polar orthorhombic (Pca21) Hf0.75Zr0.25O2 with Sc on 12.5% of the cation sites and compensating vacancies on 3.12% of the O sites, stress-free, one quasi-random Hf21Zr7Sc4O62 cell
functional: DFT-r2SCAN
mean static k value at fixed strain: 25.6
clamped static relative permittivity along a (long axis): 19.9
static relative permittivity εr along the b axis at constant strain: 24.6
εcc(0) at fixed strain, c being the polar axis: 32.2

polar Pca2₁ Hf0.5Zr0.5O2 with cation-site fractions of 6.25% Al and 6.25% Ta, (001) film at 0% biaxial strain, one quasi-random Hf14Zr14Al2Ta2O64 cell
functional: DFT-PBEsol
remark: not checked against measurements
mean static k value at fixed strain: 24.7
static dielectric constant perpendicular to the film plane at constant strain: 26.1
average high-frequency dielectric constant ε∞: 5.30
clamped static relative permittivity along a (long axis): 20.8
static relative permittivity εr along the b axis at constant strain: 27.2
εcc(0) at fixed strain, c being the polar axis: 26.1

tetragonal HfO2:Y,Mo (P42/nmc, 6.25% Y and 3.12% Mo relative to all cations), stress-free, one quasi-random Hf29Y2MoO64 cell
functional: DFT-HSE06
remark: the same calculation in r2SCAN+rVV10 missed its lab check; the tetragonal cell is distorted, and is tetragonal only on average; the cell is held, and may deform if free; functionals disagree widely
mean static k value at fixed strain: 39.7
lowest principal static dielectric constant at constant strain: 20.6
intermediate principal low-frequency dielectric constant at constant strain, ionic plus electronic: 43.7
largest principal static εr at constant strain: 54.8

polar o-Hf0.5Zr0.5O2 co-doped with cation-site Y (12.5%) and anion-site F (6.25%), stress-free, one quasi-random Hf14Zr14Y4O60F4 cell
functional: DFT-r2SCAN
mean static k value at fixed strain: 22.5
clamped static relative permittivity along a (long axis): 19.5
static relative permittivity εr along the b axis at constant strain: 23.5
εcc(0) at fixed strain, c being the polar axis: 24.6

Bi-substituted CaTiO3 perovskite (2 Bi replacing Ca, 1 Ca vacancy, 8-f.u. cell), lowest arrangement found, stress-free, space group Pm, pseudocubic axes a ≤ b ≤ c, single domain at 0 K and fixed strain
functional: r2SCAN+rVV10 with PBEsol's Born charges and ε∞
remark: this method missed its lab check; the perovskite cell's tilts and polarity may come from its cation order; the cell is polar, so this may be a frozen ferroelectric's response; r2SCAN+rVV10 overestimates undoped CaTiO3's permittivity
Tr(ε_static)/3: 172
static relative permittivity along the a axis: 202
static dielectric tensor component εbb: 197
static dielectric constant along c: 117

polar orthorhombic (Pca21) ZrO2 with Y on 6.25% of the cation sites and Cl on 3.12% of the anion sites, stress-free, one quasi-random Zr30Y2O62Cl2 cell
functional: r2SCAN+rVV10
mean static k value at fixed strain: 25.9
clamped static relative permittivity along a (long axis): 22.2
static relative permittivity εr along the b axis at constant strain: 27.2
εcc(0) at fixed strain, c being the polar axis: 28.2

monoclinic (P21/c) Hf0.5Zr0.5O2 with Sn on 6.25% of the cation sites, clamped to the polar phase's (111) plane at +2% biaxial strain, in its own lowest orientation, one quasi-random Hf15Zr15Sn2O64 cell
functional: DFT-PBEsol
remark: not checked against measurements
mean static k value at fixed strain: 20.4
zero-frequency out-of-plane permittivity, strain-clamped, with long axis roughly 55° and twofold axis roughly 55° from the film normal and the normal in the obtuse monoclinic angle: 21.0
average high-frequency dielectric constant ε∞: 5.29
lowest principal static dielectric constant at constant strain: 17.1
intermediate principal low-frequency dielectric constant at constant strain, ionic plus electronic: 21.5
largest principal static εr at constant strain: 22.6

polar orthorhombic (Pca21) HfO2 with Sc on 3.12% of the cation sites and V on 3.12% of the cation sites, stress-free, one quasi-random Hf30ScVO64 cell
functional: DFT-PBEsol
mean static k value at fixed strain: 25.6
clamped static relative permittivity along a (long axis): 24.1
static relative permittivity εr along the b axis at constant strain: 26.8
εcc(0) at fixed strain, c being the polar axis: 25.9

perovskite-type GdScO3, (110) film at -2% biaxial strain, space group Pnma, pseudocubic axes a ≤ b, single domain at 0 K and fixed strain
functional: r2SCAN+rVV10 with PBEsol's Born charges and ε∞
remark: not checked against measurements
Tr(ε_static)/3: 24.4
total (electronic + ionic) out-of-plane dielectric constant: 21.8
static relative permittivity along the a axis: 23.9
static dielectric tensor component εbb: 23.9
static dielectric constant along c: 25.4

tetragonal (P42/nmc) Hf0.5Zr0.5O2 with Pr on 12.5% of the cation sites and compensating vacancies on 3.12% of the O sites, stress-free, one quasi-random Hf14Zr14Pr4O62 cell
functional: DFT (LDA)
remark: the same calculation in r2SCAN+rVV10 missed its lab check
mean static k value at fixed strain: 34.1
lowest principal static dielectric constant at constant strain: 25.9
intermediate principal low-frequency dielectric constant at constant strain, ionic plus electronic: 33.3
largest principal static εr at constant strain: 43.1

perovskite CaTiO3 with 4 Na for Ca and 4 Ta for Ti in 8 formula units, one quasi-random cell, stress-free, space group P1, pseudocubic axes a ≤ b ≤ c, single domain at 0 K and fixed strain
functional: r2SCAN+rVV10 with PBEsol's Born charges and ε∞
remark: this method missed its lab check; the perovskite cell's tilts and polarity may come from its cation order; the cell is polar, so this may be a frozen ferroelectric's response; its force constants are noisier than usual; r2SCAN+rVV10 overestimates undoped CaTiO3's permittivity
Tr(ε_static)/3: 106
static relative permittivity along the a axis: 131
static dielectric tensor component εbb: 109
static dielectric constant along c: 77.6

vacancy-compensated N-doped tetragonal HfO2 (P42/nmc), with N on 3.12% of anion sites and vacancies on 1.56% of O sites, clamped to the polar phase's (001) plane at 0% biaxial strain, in its own lowest orientation, Hf32O61N2 cell
functional: DFT (LDA)
remark: the same calculation in r2SCAN+rVV10 missed its lab check; the tetragonal cell is distorted, and is tetragonal only on average
mean static k value at fixed strain: 27.8
clamped out-of-plane static dielectric constant with the c axis lying in the film plane: 29.2
lowest principal static dielectric constant at constant strain: 20.6
intermediate principal low-frequency dielectric constant at constant strain, ionic plus electronic: 27.8
largest principal static εr at constant strain: 34.9

anatase TiO2 with 1 Er for Ti and 1 Ta for Ti in 16 formula units, lowest arrangement found, stress-free, space group P1, the ideal anatase cell's axes a ≤ b, single domain at 0 K and fixed strain
functional: DFT (LDA)
remark: the same calculation in r2SCAN+rVV10 missed its lab check; the cell is polar, so this may be a frozen ferroelectric's response
Tr(ε_static)/3: 48.2
static relative permittivity along the a axis: 60.5
static dielectric tensor component εbb: 57.5
static dielectric constant along c: 26.6

perovskite CaTiO3 with 1 Ca replaced by Pb in a supercell of 8 formula units, stress-free, space group Pm, pseudocubic axes a ≤ b ≤ c, single domain at 0 K and fixed strain
functional: DFT-PBEsol
remark: the same calculation in r2SCAN+rVV10 missed its lab check; the perovskite cell's tilts and polarity may come from its cation order; the cell is polar, so this may be a frozen ferroelectric's response; r2SCAN+rVV10 overestimates undoped CaTiO3's permittivity
Tr(ε_static)/3: 287
static relative permittivity along the a axis: 470
static dielectric tensor component εbb: 226
static dielectric constant along c: 164

monoclinic (P21/c) ZrO2 with C on 1.56% of the anion sites and compensating vacancies on 1.56% of the O sites, stress-free, Zr32CO62 cell
functional: r2SCAN+rVV10
mean static k value at fixed strain: 19.7
lowest principal static dielectric constant at constant strain: 16.7
intermediate principal low-frequency dielectric constant at constant strain, ionic plus electronic: 20.7
largest principal static εr at constant strain: 21.7

monoclinic HfO2 (P21/c) with compensating vacancies on 3.12% of the O sites and 12.5 cat.% Y successively filling adjacent cation planes perpendicular to the b axis of the polar phase, stress-free, Hf28Y4O62 cell
functional: DFT-HSE06
mean static k value at fixed strain: 16.8
lowest principal static dielectric constant at constant strain: 14.7
intermediate principal low-frequency dielectric constant at constant strain, ionic plus electronic: 17.6
largest principal static εr at constant strain: 18.0

perovskite KTaO3 with 2 Nb for Ta in 8 formula units, one quasi-random cell, stress-free, space group Cm, pseudocubic axes a ≤ b ≤ c, single domain at 0 K and fixed strain
functional: DFT-PBEsol
remark: the same calculation in r2SCAN+rVV10 missed its lab check; functionals disagree over twofold along one direction; functionals disagree on how polar it is; the cell is polar, so this may be a frozen ferroelectric's response; the soft mode is very sensitive to the pseudopotentials
Tr(ε_static)/3: 208
static relative permittivity along the a axis: 233
static dielectric tensor component εbb: 233
static dielectric constant along c: 158

Y-doped, O-deficient tetragonal ZrO2 (P42/nmc) with Y on 12.5% of cation sites and compensating vacancies on 3.12% of O sites, clamped to the polar phase's (001) plane at 0% biaxial strain, in its own lowest orientation, one quasi-random Zr28Y4O62 cell
functional: DFT-PBEsol
remark: the same calculation in r2SCAN+rVV10 missed its lab check; the tetragonal cell is distorted, and is tetragonal only on average; linear only in small fields
mean static k value at fixed strain: 34.6
clamped out-of-plane static dielectric constant with the c axis lying in the film plane: 38.4
lowest principal static dielectric constant at constant strain: 26.6
intermediate principal low-frequency dielectric constant at constant strain, ionic plus electronic: 37.9
largest principal static εr at constant strain: 39.4

polar o-Hf0.5Zr0.5O2 co-doped with cation-site Y (6.25%) and anion-site Cl (3.12%), stress-free, one quasi-random Hf15Zr15Y2O62Cl2 cell
functional: r2SCAN+rVV10
mean static k value at fixed strain: 23.3
clamped static relative permittivity along a (long axis): 20.5
static relative permittivity εr along the b axis at constant strain: 24.6
εcc(0) at fixed strain, c being the polar axis: 24.7

Hf0.5Zr0.5O2 with the monoclinic P21/c structure and dual cation substitution by Sr (6.25%) and W (6.25%), stress-free, one quasi-random Hf14Zr14Sr2W2O64 cell
functional: DFT-PBEsol
mean static k value at fixed strain: 21.5
lowest principal static dielectric constant at constant strain: 17.5
intermediate principal low-frequency dielectric constant at constant strain, ionic plus electronic: 22.6
largest principal static εr at constant strain: 24.5

rutile-structured TiO2 with Ti-site co-substitution of 1 Y and 1 V per 16-f.u. supercell, lowest arrangement found, stress-free, space group Cm, the ideal rutile cell's axes a ≤ b, single domain at 0 K and fixed strain
functional: DFT-PBEsol
remark: the same calculation in r2SCAN+rVV10 missed its lab check; the rutile cell can't hold a distortion that may lower it; the cell is polar, so this may be a frozen ferroelectric's response; its symmetry isn't settled; undoped rutile TiO2 comes out much too soft
Tr(ε_static)/3: 225
lower bound on the static permittivity along a: 150
lower bound on the static permittivity along b: 150
static dielectric constant along c: 303

perovskite SrZrO3 with 4 Zr replaced by Hf in a supercell of 8 formula units, one quasi-random cell, stress-free, space group P-1, pseudocubic axes a ≤ b ≤ c, single domain at 0 K and fixed strain
functional: DFT-PBEsol
remark: the same calculation in r2SCAN+rVV10 missed its lab check
Tr(ε_static)/3: 33.8
static relative permittivity along the a axis: 35.2
static dielectric tensor component εbb: 32.8
static dielectric constant along c: 33.3

Hf0.5Zr0.5O2 with the monoclinic P21/c structure and dual cation substitution by Al (9.38%) and V (9.38%), stress-free, one quasi-random Hf13Zr13Al3V3O64 cell
functional: r2SCAN+rVV10
mean static k value at fixed strain: 20.6
lowest principal static dielectric constant at constant strain: 16.1
intermediate principal low-frequency dielectric constant at constant strain, ionic plus electronic: 21.9
largest principal static εr at constant strain: 23.9

monoclinic (P21/c) Hf0.5Zr0.5O2 with Ti on 12.5% of the cation sites, clamped to the polar phase's (111) plane at +2% biaxial strain, in its own lowest orientation, one quasi-random Hf14Zr14Ti4O64 cell
functional: DFT-PBEsol
remark: not checked against measurements
mean static k value at fixed strain: 23.7
zero-frequency out-of-plane permittivity, strain-clamped, with long axis roughly 55° and twofold axis roughly 55° from the film normal and the normal in the obtuse monoclinic angle: 25.1
average high-frequency dielectric constant ε∞: 5.59
lowest principal static dielectric constant at constant strain: 18.3
intermediate principal low-frequency dielectric constant at constant strain, ionic plus electronic: 26.3
largest principal static εr at constant strain: 26.7

CaTiO3 perovskite, Ca site shared with 1 Bi and 1 K per 8 formula units, lowest arrangement found, stress-free, space group Pmm2, pseudocubic axes a ≤ b ≤ c, single domain at 0 K and fixed strain
functional: r2SCAN+rVV10 with PBEsol's Born charges and ε∞
remark: this method missed its lab check; the perovskite cell's tilts and polarity may come from its cation order; a very soft mode makes the permittivity uncertain along one axis; functionals disagree over twofold along one direction; functionals give different space groups; the cell is polar, so this may be a frozen ferroelectric's response; r2SCAN+rVV10 overestimates undoped CaTiO3's permittivity
Tr(ε_static)/3: 209
static relative permittivity along the a axis: 152
static dielectric tensor component εbb: 448
static dielectric constant along c: 28.0

perovskite-type PbTiO3, (110) film at +2% biaxial strain, space group P1, pseudocubic axes a ≤ b, single domain at 0 K and fixed strain
functional: DFT-PBEsol
remark: the same calculation in r2SCAN+rVV10 missed its lab check; the cell is polar, so this may be a frozen ferroelectric's response
Tr(ε_static)/3: 93.3
total (electronic + ionic) out-of-plane dielectric constant: 72.0
static relative permittivity along the a axis: 82.5
static dielectric tensor component εbb: 51.9
static dielectric constant along c: 146

Ga-doped, O-deficient tetragonal Hf0.75Zr0.25O2 (P42/nmc) with Ga on 12.5% of cation sites and compensating vacancies on 3.12% of O sites, stress-free, one quasi-random Hf21Zr7Ga4O62 cell
functional: DFT (LDA)
remark: the same calculation in r2SCAN+rVV10 missed its lab check; the tetragonal cell is distorted, and is tetragonal only on average
mean static k value at fixed strain: 26.4
lowest principal static dielectric constant at constant strain: 23.4
intermediate principal low-frequency dielectric constant at constant strain, ionic plus electronic: 26.4
largest principal static εr at constant strain: 29.2

anatase TiO2 supercell of 16 formula units with 1 Sc substituting for Ti and 1 Cl for O, lowest arrangement found, stress-free, space group Pm, the ideal anatase cell's axes a ≤ b, single domain at 0 K and fixed strain
functional: DFT (LDA)
remark: the same calculation in r2SCAN+rVV10 missed its lab check; the cell is polar, so this may be a frozen ferroelectric's response
Tr(ε_static)/3: 44.4
static relative permittivity along the a axis: 49.5
static dielectric tensor component εbb: 58.2
static dielectric constant along c: 25.5

tetragonal (P42/nmc) HfO2 with La on 9.38% of the cation sites and V on 9.38% of the cation sites, stress-free, one quasi-random Hf26La3V3O64 cell
functional: DFT-HSE06
remark: the same calculation in r2SCAN+rVV10 missed its lab check; the tetragonal cell is distorted, and is tetragonal only on average
mean static k value at fixed strain: 31.8
lowest principal static dielectric constant at constant strain: 24.3
intermediate principal low-frequency dielectric constant at constant strain, ionic plus electronic: 33.2
largest principal static εr at constant strain: 38.0

tetragonal (P42/nmc) ZrO2 doped with 6.25 at.% Sn (cation basis), clamped to the polar phase's (001) plane at -2% biaxial strain, in its own lowest orientation, one quasi-random Zr30Sn2O64 cell
functional: DFT (LDA)
remark: the same calculation in r2SCAN+rVV10 missed its lab check
mean static k value at fixed strain: 47.4
static ε33^S/ε0 (axis 3 along both the film normal and the fourfold axis): 28.5
lowest principal static dielectric constant at constant strain: 27.3
intermediate principal low-frequency dielectric constant at constant strain, ionic plus electronic: 55.3
largest principal static εr at constant strain: 59.5

rock-salt SrO supercell with 1 of its 16 Sr atoms replaced by Mg, stress-free, space group R3m, pseudocubic axes a ≤ b ≤ c, single domain at 0 K and fixed strain
functional: DFT (LDA)
remark: the same calculation in r2SCAN+rVV10 missed its lab check
Tr(ε_static)/3: 17.9
static relative permittivity along the a axis: 17.9
static dielectric tensor component εbb: 17.9
static dielectric constant along c: 17.9

Sc-doped, O-deficient tetragonal Hf0.25Zr0.75O2 (P42/nmc) with Sc on 12.5% of cation sites and compensating vacancies on 3.12% of O sites, stress-free, one quasi-random Zr21Hf7Sc4O62 cell
functional: DFT-PBEsol
remark: the same calculation in r2SCAN+rVV10 missed its lab check
mean static k value at fixed strain: 41.7
lowest principal static dielectric constant at constant strain: 23.0
intermediate principal low-frequency dielectric constant at constant strain, ionic plus electronic: 45.6
largest principal static εr at constant strain: 56.4